Calculated properties

With PBEsol, we obtain for wurtzite-type GaN with scandium substituted on 16.7% of the cation sites ((0001) film, -3% epitaxial strain, one Ga40Sc8N48 SQS supercell, single-domain state) (remark: the same calculation in r2SCAN+rVV10 missed its lab check) an effective piezoelectric coefficient d33,f of a clamped film along the film normal of 1.44 pm/V. With r2SCAN, we obtain for an In atom (neighbours O at 2.13, 2.16, 2.17, 2.19 and 2.34 Å; H at 1.89 Å; nearest metal Ga at 3.24 Å; 1.89 Å from the defect) at interstitial H (charge -1; as H on metal; nearest metals In at 1.9 Å, In at 2.0 Å, Ga at 2.8 Å, Ga at 3.2 Å and In at 3.4 Å) in amorphous indium-gallium oxide (3:1 In:Ga) (remark: not checked against measurements; a learned potential made the glass; usually not the lowest form at this charge; without the cell's charged background, about 0.2 eV higher per unit of positive charge; with the core hole its sign may differ) an initial-state indium 1s core-electron binding energy minus its mean value in the film without defects of -0.35 eV and a ΔEB(In 1s, initial state) with respect to the same site in the defect-free cell of -0.47 eV. With HSE06//r2SCAN+rVV10, we obtain for the reaction O(surface) + F2(g) → 2 F(surface) + 1/2 O2(g) on surface obtained from the bare (111) face of bixbyite-structured In2O3 by exchanging 3.4 O per nm² for 2 F apiece (simulation cell with a 1.78 nm² cross-section parallel to the surface) (remark: not checked against measurements; a rebuilt layer, which a real surface needn't reach) a coverage-averaged reaction energy, 0 → this coverage of -4.79 eV. With PBEsol, we obtain for a missing titanium atom complexed with zinc replacing titanium in C54 titanium disilicide (at the energy minimum of the migration path) (remark: not checked against measurements) a V_rel of -2.2 Å^3. With a collision-limit estimate on PBE0-D3(BJ), we obtain for the gas-phase reaction [GaH2(OH)]2 → 2 GaH2(OH) (remark: not checked against measurements) a log10 of the upper-bound first-order rate constant (s⁻¹) in the high-pressure limit at 200 °C of -0.2, a log10 of the upper-bound first-order rate constant (s⁻¹) in the high-pressure limit at 300 °C of 3.1 and a log10 of the upper-bound first-order rate constant (s⁻¹) in the high-pressure limit at 400 °C of 5.4. Calculations on the dissociation step *Mo(PF3)4 → *Mo(PF3)3 + *PF3 on the (110) facet of Mo with harmonic transition-state theory on optB88-vdW//rev-vdW-DF2 (remark: the same calculation in rev-vdW-DF2 missed its lab check on barriers; an earlier saddle may be higher) yield a base-10 logarithm of the forward reaction rate constant in s⁻¹ at 200 °C of 9.0, a base-10 logarithm of the forward reaction rate constant in s⁻¹ at 300 °C of 9.6, a base-10 logarithm of the forward reaction rate constant in s⁻¹ at 400 °C of 10.1 and a log10 of the reverse reaction rate per site in s⁻¹ at unit coverages and 300 °C of 3.1. Calculations on a Zn atom (bonded to 4 O; 3.32 Å from the defect) at an O vacancy holding one H (charge -1; as H on metal; the missing O was bonded to 4 Zn; nearest metals Zn at 1.6 Å, Zn at 1.8 Å, Zn at 1.9 Å, Zn at 2.1 Å and Zn at 2.9 Å) in amorphous gallium-zinc oxide (1:2 Ga:Zn) with r2SCAN (remark: not checked against measurements; a learned potential made the glass; it may ionize in a larger cell; metals trap two of the electrons, and in HSE06 such forms are almost never as stable as charge +1; without the cell's charged background, about 0.2 eV higher per unit of positive charge; with the core hole its sign may differ) yield an initial-state zinc 1s core-electron binding energy minus its mean value in the film without defects of 0.04 eV and a ΔEB(Zn 1s, initial state) with respect to the same site in the defect-free cell of -0.13 eV. Calculations on interstitial H (charge 0; as H on metal; nearest metals Zn at 1.6 Å, Zn at 1.9 Å, In at 2.4 Å, Zn at 3.1 Å and Zn at 3.2 Å) in amorphous indium-zinc oxide (1:1 In:Zn) with LAK on r2SCAN geometries (remark: not checked against measurements; a learned potential made the glass; the structure isn't a minimum in HSE06; this form is never the stable one in HSE06) yield an In, Ga and H hyperfine-induced ESR width (SD of the full spectrum about its centre) of 13.8 mT, a standard deviation of the full EPR spectrum due to In, Ga and H hyperfine splittings excluding the largest-contributing nucleus of 11.3 mT and a fractional spin participation ratio in a supercell of approximately 160 atoms of 0.081. With ωB97M-V//ωB97X-D3(BJ), we obtain for the electron-induced dipolar dissociation of gaseous TaCl(NH2) into Cl⁻ and Ta(NH2)⁺ (remark: not checked against measurements; a ground state's spin is unsure; spin-contaminated) a 0 K thermochemical threshold energy of 8.44 eV. Calculations on the reaction NH3* + F* → NH2* + HF* on Cu(111) with rev-vdW-DF2 (remark: this method missed its lab check; the top lies below the separated reactants or products) yield an energy barrier measured from the isolated adsorbed reactants of 0.72 eV. With r2SCAN+rVV10//rev-vdW-DF2, we obtain for the reaction CH2CO* + O* → CHCO* + OH* on the Rh(111) surface (remark: the same calculation in rev-vdW-DF2 missed its lab check; a lower path, on which other bonds change too, may exist; the slab's lower magnetic state isn't used) an energy barrier measured from the isolated adsorbed reactants of 1.51 eV. With r2SCAN + a Boltzmann size-effect model, we obtain for beta′-AgZn in Pm-3m ((110) top surface, current in that plane and perpendicular to [001], single crystal with fully diffuse surfaces) (remark: not checked against measurements; its bulk resistivity comes from a calculation that missed its lab check) a ρ(295 K) of a square wire, w = h = 5 nm of 24.0 μΩ cm, a ρ(295 K) of a square wire, w = h = 10 nm of 14.3 μΩ cm and a ρ(295 K) of a square wire, w = h = 20 nm of 9.54 μΩ cm. Calculations on an O atom (bonded to 2 In and 1 Ga; 3.90 Å from the defect) at interstitial H (charge -1; as H on metal; nearest metals In at 1.8 Å, Ga at 1.9 Å, Zn at 3.3 Å, In at 3.4 Å and In at 3.4 Å) in amorphous multicomponent oxide with In, Ga and Zn cations in a mole ratio of 2:2:1 with HSE06 on r2SCAN geometries (remark: such values missed their lab check; a learned potential made the glass; usually not the lowest form at this charge; includes a lasting rearrangement of the glass) yield a ¹⁷O QCC (C_Q) of 3.58 MHz. Calculations on the reaction H2NO(g) + e⁻ → HNO⁻(g) + H(g) with PBE0-D3(BJ)//ωB97X-D3(BJ) (remark: not checked against measurements) yield a 0 K thermochemical threshold energy of 2.42 eV. Calculations on solid Sn(C10H22Se2)Cl4 (C10H22Se2 has SMILES CCCC[Se]CC[Se]CCCC) (crystalline molecular solid, C2/c symmetry, primitive-cell Z = 2) with PBE0-D4//rev-vdW-DF2 (remark: the same calculation in rev-vdW-DF2 missed its lab check on differences between like compounds; melting and decomposition are ignored; this method overstates metal-organics' vapor pressures, on average over tenfold) yield a log10 vapour pressure (Pa) at 25 °C of -10.3, a log10 vapour pressure (Pa) at 250 °C of 2.0, a log10 vapour pressure (Pa) at 300 °C of 3.4, a log10 vapour pressure (Pa) at 350 °C of 4.6 and a sublimation temperature at 1 Torr vapor pressure of 527 K. Calculations on W(CO)6 adsorbed on bare β-Ga2O3(010) (coverage 0.73 per nm², intact) with ωB97M-V//r2SCAN+rVV10 (remark: not checked against measurements; the surface is metastable, as it has a lower form) yield an energy of adsorption, negative when adsorption is favorable of -1.79 eV. With r2SCAN-D4//ωB97X-D3(BJ), we obtain for the electron-induced dipolar dissociation of gaseous HfFCl into F⁻ and HfCl⁺ (remark: not checked against measurements) a 0 K thermochemical threshold energy of 10.53 eV. Calculations on wurtzite-type GaN with scandium substituted on 20.8% of the cation sites (zero stress, one Ga38Sc10N48 special quasirandom structure (SQS)) with r2SCAN+rVV10 (remark: this method missed its lab check) yield an in-plane optical dielectric constant (perpendicular to c) of 5.64 and an electronic dielectric constant along [0001] of 5.78. With rev-vdW-DF2, we obtain for atomic Cl on the Si-terminated tetragonal WSi2(112) surface (most favorable site, 1.2 Cl atoms nm⁻²) a perpendicular height of chlorine measured from the outermost atoms of the clean surface of 2.18 Å, a Cl–Si NN distance of 2.10 Å and a Bader net atomic charge Q(Cl) of -0.72 e. Calculations on a copper interstitial in rutile tin dioxide in P42/mnm with HSE06 (remark: a lower state may be missing; this method missed its lab check on levels) yield a zero-phonon line for hole capture in charge state +1 of 2.30 eV, a Franck-Condon shift dFC for capture of a hole by a center of charge +1 of 1.18 eV, an average phonon energy for hole capture in charge state +1 of 57 meV, a lower bound to the Huang-Rhys S factor for hole capture at a centre in charge state +1 of 20.8, a classical activation barrier to radiationless hole capture at a centre of charge +1 of 0.27 eV and a luminescence band maximum for radiative capture of a hole by the defect with charge +1 of 1.12 eV. With scalar-relativistic r2SCAN, we obtain for the Ni + Sn system (two neutral atoms in free space) (positive sign corresponds to δ+ on Sn, lowest electronic state obtained) a dipole at 0.7 Å internuclear separation of -0.46 D, a dipole at 0.8 Å internuclear separation of -1.19 D, a dipole at 0.9 Å internuclear separation of -0.68 D, a dipole at 1 Å internuclear separation of -0.06 D, a dipole at 1.1 Å internuclear separation of -1.05 D and a dipole at 1.2 Å internuclear separation of -0.92 D. With DLPNO-CCSD(T)/CBS//B3LYP-D4 plus ωB97M-V/SMD solvation, we obtain for NH3 attack on a Si(OH)3-OSiH3 cluster representing SiO2 with Si–O bond rupture in aqueous medium (3 added explicit waters, c(etchant) = 1 mol/L, along the associative path) (remark: this method missed its lab check) a ΔG(separated reactants → reactant complex) at 25 °C of 30.6 kJ/mol, a ΔG‡(TS1) vs. separated reactants (Si–N formation, 25 °C) of 56.1 kJ/mol, a free energy ΔG of the reaction intermediate referenced to infinitely separated reactants (adduct, 25 °C) of 43.2 kJ/mol, a free energy of the second transition state (Si–O bond breaking) relative to the isolated reactants at 25 °C of 124.9 kJ/mol and a free energy of the product complex with respect to the isolated reactants at 25 °C of 83.6 kJ/mol. Calculations on AlH3(N(CH3)3) adsorbed on Al-terminated θ-CuAl2(001) precovered with 1.1 acac per nm² (1.83 nm² cell, acac: acetylacetonate) with rev-vdW-DF2 yield a nearest-neighbour Al_ads–Cu_surf distance of 2.57 Å, a shortest Al_ads–Al_surf distance of 2.69 Å, a nearest-neighbour H_ads–Al_surf distance of 1.74 Å, an Al–N bond length in the adsorbate of 2.11 Å, a C–N bond length in the adsorbate of 1.48 Å and a largest Al-H bond length inside the adsorbate of 1.79 Å. Calculations on the gas-phase reaction CH3CH(OH)CH2NCH2 → CH3CHOH + CH2NCH2 with a collision-limit estimate on r2SCAN-D4//PBE0-D3(BJ) with Lindemann falloff (remark: not checked against measurements) yield a log10 of the upper limit to the rate constant in s⁻¹ at 300 °C in 100 Pa of N2 of -4.6. With ωB97X-D3(BJ), we obtain for the transition state of the gas-phase reaction Ru(C2H5)Cp(CO)2 + C6H5OH → Ru(OC6H5)(C2H5)(CO)2 + CpH (singlet path; second reactant: a molecular model of a phenolic hydroxyl; surface modeled: an oxidised carbon mask, or a resist) a magnitude of the imaginary vibrational frequency of 1034 cm⁻¹ and a Hirshfeld charge of the first reactant fragment of 0.12 e. Calculations on scandium replacing hafnium in monoclinic hafnium oxide in P21/c (charge 0, spin 1/2, about C1 symmetry, nucleus: Hf with 7 O at 2.03 to 2.21 Å, 2.14 Å from the atom with the most spin) with PBEsol on HSE06 geometries (remark: a lower, rearranged state exists; the isotropic part lacks core polarization) yield an A_iso(¹⁷⁷Hf) of -13.1 MHz and a dipolar ¹⁷⁷Hf hyperfine coupling constant T (A∥ = a_iso + 2T) of -0.40 MHz. Calculations on an extra La atom in amorphous SiBCN with 8% H (charge +1, Fermi level at mid-gap, mean over cells' lowest sites) with HSE06 on r2SCAN geometries (remark: not checked against measurements; the glass is a bond-switching model; the guest binds to a flaw of the glass in some cells; the glass settled further in some cells) yield a solution energy relative to a free La atom of -7.30 eV. Calculations on a hydrogen interstitial complexed with boron replacing silicon in sinoite (disilicon dinitride oxide) (charge +1, spin 1/2, about C1 symmetry, nucleus: N with 1 B at 1.64 Å and 2 Si at 1.80 to 1.82 Å, with the most spin) with r2SCAN on HSE06 geometries yield a quadrupolar coupling constant CQ for nitrogen-14 of 2.77 MHz and a N↑ − N↓ in the atom's Voronoi cell of 0.658 electrons. Calculations on interstitial H in amorphous Ga-Zn-O with an Ga/Zn atomic ratio of 1/1 (mean of the values at the individual sites) with HSE06 (remark: a learned potential made the glass; probably too shallow; leaves out levels buried in the valence band, so may be too shallow) yield an occupied Kohn-Sham level of H relative to the CBM, charge state -1 of -2.41 eV. With r2SCAN+rVV10, we obtain for tetragonal (P42/nmc) ZrO2 with Al on 12.5% of the cation sites and W on 6.25% of the cation sites (stress-free, one quasi-random Zr26Al4W2O64 cell) (remark: not checked against measurements; the tetragonal cell is distorted, and is tetragonal only on average) a calculated band-gap energy (counting any defect levels) of 3.28 eV. Calculations on lone Rh atom on a substrate-free h-BN monolayer having a divacancy with r2SCAN+rVV10 (remark: not checked against measurements; leaving the opening costs more) yield an Eb for penetration through the sheet, from the landing site of 0.71 eV. Calculations on arsenic replacing nitrogen in wurtzite gallium nitride in P63mc (charge +1, spin 1/2, about C1 symmetry, nucleus: As with 4 Ga at 2.28 to 2.36 Å, part of the defect and with the most spin) with HSE06 (remark: the isotropic part lacks core polarization; in a test radical the isotropic part was over 25% off the all-electron value) yield an isotropic part of the ⁷⁵As hyperfine interaction of -35.5 MHz and a b(⁷⁵As) (anisotropic hf term, A∥ = a + 2b) of 169 MHz.